Computed values

## tetragonal calcium copper oxide CaCuO2 (P4/mmm, #123), point defect F_O, 1 out of 16
LDA results
electronic DOS in a window of about ±0.4 eV centered on the Fermi energy: 0.163 states/eV per atom

## rhombohedral rhodium copper sulfide Rh3Cu3S8 (R-3m, #166), neutral point defect Rh_Cu (4-fold site), supercell of 28 atoms
optB88-vdW results
electronic DOS in a window of about ±0.4 eV centered on the Fermi energy: 0.586 states/eV per atom

## orthorhombic Sb4SeTe5 (Imm2, #44), neutral point defect Se_Te (site 4 of 5), supercell of 30 atoms
SCAN results
remark: doubtful: the cells may differ in a second way, such as a distortion that only some of them made, so their differences needn't come from the stated change
electronic DOS in a window of about ±0.4 eV centered on the Fermi energy: 0.513 states/eV per atom

## Zr3Ta3Al2C4 (P3m1)
HSE06 results
electronic DOS in a window of about ±0.4 eV centered on the Fermi energy: 0.265 states/eV per atom

## InBi4Te7 (P-3m1), W substituting for Bi (site 1 of 2), 25% W
r2SCAN+SOC results
electronic DOS in a window of about ±0.4 eV centered on the Fermi energy: 0.453 states/eV per atom

## hexagonal Ru-Ir compound RuIr (P-6m2, #187)
HSE12s results
electronic DOS in a window of about ±0.4 eV centered on the Fermi energy: 0.706 states/eV per atom

## monoclinic Y6As3TeS2 (C2/m, #12), neutral point defect V_As (site 1 of 2), supercell of 36 atoms
r2SCAN results
electronic DOS in a window of about ±0.4 eV centered on the Fermi energy: 0.380 states/eV per atom

## Y2Pd3Pt3Si (P1)
AM05 results
electronic DOS in a window of about ±0.4 eV centered on the Fermi energy: 0.310 states/eV per atom

## tetragonal zirconium platinum arsenide ZrPt5As (P4/mmm, #123), neutral point defect Pt_Zr, supercell of 28 atoms
PBEsol results
electronic DOS in a window of about ±0.4 eV centered on the Fermi energy: 0.441 states/eV per atom

## orthorhombic hafnium zirconium niobium nitride Hf2ZrNbN4 (Pmm2, #25), neutral point defect Nb_Zr, supercell of 32 atoms
HSE06 results
electronic DOS in a window of about ±0.4 eV centered on the Fermi energy: 0.265 states/eV per atom

## trigonal Sn2TaS2Se4 (P3m1, #156), neutral point defect Se_S (next to 3 Sn), supercell of 36 atoms
SCAN+rVV10 results
electronic DOS in a window of about ±0.4 eV centered on the Fermi energy: 0.236 states/eV per atom

## cubic Ti-Ni-Cu compound TiNi4Cu (F-43m, #216), point defect Fe_Cu, 1 out of 4
PBEsol results
electronic DOS in a window of about ±0.4 eV centered on the Fermi energy: 0.887 states/eV per atom
spin polarization around the Fermi energy: -21.74 %
total magnetic moment per cell: 3.65 μ_B
largest local spin magnetic moment μ_spin: 2.822 μ_B

## tetragonal Pd-Au-Ag compound PdAu9Ag2 (P4/mmm, #123)
r2SCAN+SOC results
electronic DOS in a window of about ±0.4 eV centered on the Fermi energy: 0.296 states/eV per atom

## tetragonal cerium disulfide (P4/nmm, #129), point defect I_S (8-fold site), 1 out of 16
PBEsol results
electronic DOS in a window of about ±0.4 eV centered on the Fermi energy: 3.046 states/eV per atom
spin polarization around the Fermi energy: 26.08 %
largest local spin magnetic moment μ_spin: 0.351 μ_B

## tetragonal Sn2GeC (P-4m2, #115)
LAK results
electronic DOS in a window of about ±0.4 eV centered on the Fermi energy: 0.116 states/eV per atom
enthalpy of mixing ΔH_mix from the F-43m end members SnC and SnGe: 286.6 meV per atom

## cubic titanium tin telluride Ti4SnTe8 (F-43m, #216)
PBEsol results
electronic DOS in a window of about ±0.4 eV centered on the Fermi energy: 0.646 states/eV per atom
spin polarization around the Fermi energy: 24.52 %
GH: 25.56 GPa
isotropic Young's modulus in the Voigt–Reuss–Hill (VRH) scheme: 64.92 GPa
single-crystal elastic constant C11: 74.51 GPa
single-crystal elastic constant C12: 33.38 GPa

## Sc5SbTe4 (I4/m)
LDA results
electronic DOS in a window of about ±0.4 eV centered on the Fermi energy: 0.727 states/eV per atom

## tetragonal La-Y-Pd compound LaYPd2 (P4/mmm, #123)
PBEsol results
electronic DOS in a window of about ±0.4 eV centered on the Fermi energy: 0.799 states/eV per atom

## tetragonal Ta-V-Ga compound TaV2Ga (P4/mmm, #123), point defect Sn_Ga, with 12.5% tin
r2SCAN+SOC results
electronic DOS in a window of about ±0.4 eV centered on the Fermi energy: 0.819 states/eV per atom

## triclinic Pd4Pt2GeSi2 (P1, #1), neutral point defect V_Si (site 2 of 2), supercell of 27 atoms
r2SCAN results
electronic DOS in a window of about ±0.4 eV centered on the Fermi energy: 0.330 states/eV per atom

## rhombohedral Sc8P3S4O (R-3m, #166), point defect Te_S (site 1 of 2), 1 out of 8
r2SCAN results
electronic DOS in a window of about ±0.4 eV centered on the Fermi energy: 0.407 states/eV per atom

## monoclinic Hf8C4N3 (C2/m, #12), point defect Nb_Hf (next to 4 C and 1 N), 1 out of 16
r2SCAN+SOC results
electronic DOS in a window of about ±0.4 eV centered on the Fermi energy: 0.225 states/eV per atom

## tetragonal U-Co-In compound U2Co2In (P4/mbm, #127)
PBEsol+SOC results
electronic DOS in a window of about ±0.4 eV centered on the Fermi energy: 1.917 states/eV per atom

## rhombohedral barium titanium sulfide BaTi4S8 (R-3m, #166), point defect Se_S (site 1 of 2), with 12.5% selenium
WC results
electronic DOS in a window of about ±0.4 eV centered on the Fermi energy: 0.545 states/eV per atom

## triclinic Pt-Pd compound Pt2Pd13 (P-1, #2), neutral point defect V_Pd (site 6 of 7), supercell of 30 atoms
mBEEF results
electronic DOS in a window of about ±0.4 eV centered on the Fermi energy: 1.569 states/eV per atom

## triclinic Ca-Rh-Zn compound Ca3RhZn3 (P-1, #2)
rev-vdW-DF2 results
electronic DOS in a window of about ±0.4 eV centered on the Fermi energy: 0.602 states/eV per atom

## orthorhombic Pd-Au-Cu compound Pd5Au2Cu (Pbam, #55), neutral point defect V_Pd (site 1 of 3), supercell of 32 atoms
r2SCAN results
electronic DOS in a window of about ±0.4 eV centered on the Fermi energy: 1.021 states/eV per atom

## hexagonal La-Ir-Pt compound LaIr3Pt2 (P6/mmm, #191)
r2SCAN+rVV10 results
electronic DOS in a window of about ±0.4 eV centered on the Fermi energy: 0.755 states/eV per atom

## cubic Ti-W-Mn compound TiWMn4 (F-43m, #216)
r2SCAN results
electronic DOS in a window of about ±0.4 eV centered on the Fermi energy: 1.326 states/eV per atom

## cubic Ti-Cu compound Ti3Cu (Pm-3n, #223), neutral point defect C_i, supercell of 32 atoms
PBEsol results
electronic DOS in a window of about ±0.4 eV centered on the Fermi energy: 1.103 states/eV per atom

## tetragonal calcium nickel germanide CaNiGe (P4/nmm, #129), point defect Ga_Ge, 1 out of 8
optB88-vdW results
electronic DOS in a window of about ±0.4 eV centered on the Fermi energy: 0.740 states/eV per atom

## orthorhombic Nb-Mo-Pt-Ag compound NbMo5PtAg (Pmm2, #25), neutral point defect Mo_Ag, supercell of 32 atoms
r2SCAN results
electronic DOS in a window of about ±0.4 eV centered on the Fermi energy: 0.887 states/eV per atom